Simulation summary

When rock-salt zirconium mononitride (space group #225) is calculated with DFT-PBEsol, the energy of formation is -1.93 eV/atom. Experiment gives it a formation enthalpy of -87 kcal/mol (298 K).
We ran r²SCAN+rVV10 on the P2_1/c MoO2(100)/R-3m PtCoO2(0001) interface and found that its work of separation is 3.73 J/m², its shortest distance across is 1.99 Å and its contact potential is -0.945 eV.
When Pm-3m Sr3SnO(110) on Fm-3m TiN(100), fit 2 is calculated with r²SCAN+rVV10, the work of separation is 0.614 J/m², the shortest distance across is 2.62 Å and the contact potential is -0.923 eV.
We ran r²SCAN+rVV10 on Fm-3m Ir2P(100) on Fm-3m Rh2P(100), fit 3 and found that its work of separation is 5.62 J/m², its shortest distance across is 2.68 Å and its contact potential is 0.634 eV.
We ran r²SCAN+rVV10 with HSE06 band edges on Fm-3m CaSe(100)/P4/nmm BiOF(001) and found that its valence offset (film less substrate) is 2.97 eV and its conduction offset (film less substrate) is 1.61 eV.
When Pm-3m TiIr3(110) on Im-3m W(110) is calculated with r²SCAN+rVV10, the work of separation is 5.82 J/m², the shortest distance across is 2.52 Å and the contact potential is -0.240 eV.
When the Pnma NiGe(001)/Pm-3m FeNi3(100) interface is calculated with r²SCAN+rVV10, the work of separation is 3.65 J/m², the shortest distance across is 2.27 Å and the contact potential is -0.247 eV.
When I4/mcm Mo5Ge3(110) on R-3m Bi(01-15), fit 3 is calculated with r²SCAN+rVV10, the work of separation is 1.86 J/m², the shortest distance across is 2.75 Å and the contact potential is 0.548 eV.